- monoclinic MgSn₂O₃ (C2/m), (001) biaxial strain, ε = -1%: DSH calculated smallest direct gap 3.044 eV
- orthorhombic Ca₃YNP₂ (Immm): WC calculated band gap 0.51 eV